compound & symmetry & theory & result \\
\hline
tetragonal AcRuGe & P4/nmm & DFT-r2SCAN & V/N 24.0 Å³/atom \\
Si: silicon with 3 Au added and 1 Si removed, in charge state −1, structure 9d04c4 & - & PBEsol & energy change from the start -0.16 eV \\